Calculated properties

Q: What does r2SCAN give for GdCuSi₂ (space group Cmcm, orthorhombic)?
A: The maximum magnetic moment on an individual atom is 7.08 Bohr magnetons, the magnetization is 0.00 T, the Fermi-level spin polarization magnitude is 0.00 % and the FM stabilisation energy against the most favourable competing order is -20 meV per magnetic atom.

Q: What does r2SCAN give for TiTaC₂ (space group P4/mmm, tetragonal)?
A: The atomic volume is 11 A^3/atom.

Q: What does HSE06 give for AgGaOS (space group P2₁/c, monoclinic)?
A: The theoretical Eg (direct) is 1.81 eV, the calculated density is 5.00 g/cm³ and the energy above the lowest-energy combination of other phases is 93 meV atom⁻¹.

Q: What does PBE0 give for Bi2TiO5 (space group Cmc21)?
A: The ΔHf is -1.9 eV per atom.

Task: estimate the r2SCAN result for Fe₇Ni (space group Im-3m, cubic).
Answer: shear modulus of elasticity 92 GPa and tensile modulus 238 GPa

Task: estimate the r2SCAN result for CaPdZn (space group Pnma, orthorhombic).
Answer: total magnetic moment per atom 0.0 μ_B/atom

Task: estimate the r2SCAN result for Sc₂TiO₅ (space group Cmc2₁, orthorhombic).
Answer: maximum electromechanical coupling coefficient k_t² 0.0 %, maximum longitudinal piezoelectric strain coefficient 0.8 pC/N, piezoelectric coefficient e33 along the direction of its maximum 0.13 C/m2, highest e31,f of a substrate-clamped film 0.22 C/m2, maximum longitudinal piezoelectric voltage coefficient 5.5 mV m/N and largest ratio of the squared effective piezoelectric coefficient e31,f to the absolute permittivity 0.3 GPa

Q: What does r2SCAN give for Cr₅Si(131) surface (space group Cmmm, orthorhombic)?
A: The work function Φ is 4.7 eV.